{"formula": "In4AlN4Sb", "sg": "R3m", "xc": "optB88-vdW", "remark": "doubtful", "density of electronic states g(E) within roughly 0.2 eV on either side of the Fermi level [states/eV per atom]": 0.173}
{"formula": "AgSc4AlSe8", "sg": "P-42m", "xc": "r²SCAN+SOC", "volume per atom [Å3/atom]": 29}
{"formula": "RbYIn2I6", "sg": "R3", "xc": "r²SCAN", "ΘD (elastic) [K]": 62.28}
{"formula": "MgSnZn2Te4", "sg": "I-4", "xc": "HSE", "calculated minimum direct band gap [eV]": 1.846, "direction-averaged hole mass mh (harmonic mean) [m_e]": 0.608}
{"formula": "ZrSiC2", "sg": "P3m1", "xc": "r²SCAN", "volume per atom [Å3/atom]": 13}
{"formula": "YAlN2", "sg": "P3m1", "case": "-1.5% biaxial strain in the (10-10) plane, other dimensions held", "xc": "GGA-PBEsol", "strain-induced change in total energy [meV per atom]": 6.646, "average in-plane stress (tensile positive) [GPa]": -5.024}
{"formula": "Li3Co4Ni2Ge3", "sg": "Imm2", "xc": "GGA-PBEsol", "longitudinal sound velocity vl (polycrystalline) [km s⁻¹]": 6.228, "isotropic aggregate VS [km s⁻¹]": 3.576, "ΘD (elastic) [K]": 537.6}
{"formula": "TaTiSi2C4", "sg": "P3m1", "xc": "PBEsol+DMFT", "maximum PM-phase persistent d-shell moment [Bohr magnetons]": 0.034, "maximum instantaneous local moment of a d shell [Bohr magnetons]": 1.459, "quasiparticle mass enhancement 1/Z": 1.017}